Sr2HfTiO6 [Amm2], -1.5% uniaxial strain along [010] by MACE-MPA-0 (machine-learned potential) → mean atomic volume 13.3 Å3/atom